First-principles data

DFT-PBEsol predicts that the band of the bend of CH bonded to two C and Hf (the 5th highest in wavenumber of 6 such; 2 modes per cell) at the reacting site after the step Si-H* + HfCp(NMe2)3 → Si-Hf(C5H5)(NMe2)2* + HNMe2 on 2×1-reconstructed (100) face of silicon with one hydrogen atom chemisorbed on every dimer atom (cell area 1.2 nm²) (remark: the product may have lower forms) has an intensity-weighted mean harmonic frequency of 875 cm⁻¹.
r2SCAN+rVV10 predicts that the reaction Si-O + H2O → Si-OH + H-O of one molecule with one Si-O bond in amorphous La2Si2O7 (at one 1.6 Å bond picked as typical, with the attacked Si bonded to 4 O, and the leaving O to 1 Si and 2 La at angles of 124° and 134° to the bond, with the molecule beside it, before it reacts) (remark: a learned potential made the glass; other bonds change too) has a Si···O separation of the attacked centre and the leaving atom of 1.60 Å, a distance between the attacked Si and the O of the molecule of 3.71 Å, a distance between the attacking molecule's oxygen and the transferring hydrogen of 1.00 Å and a distance between the leaving O and the transferred H of 1.68 Å.
HSE06 on r2SCAN geometries predicts that an O atom (bonded to 1 In, 1 Ga and 1 Zn at 1.80 to 2.02 Å) in non-crystalline InGaZnO$_{4}$ formed by cooling at 3 kelvin per picosecond (sample 5, generated by quenching, no defect introduced) (remark: such values missed their lab check; a learned potential made the glass) has a ¹⁷O quadrupolar coupling constant C_Q of 5.70 MHz.
ωB97M-V without VV10//ωB97X-D3(BJ) gives gaseous CoH(CO)3 (name: tricarbonylhydridocobalt) a μ of 0.49 D.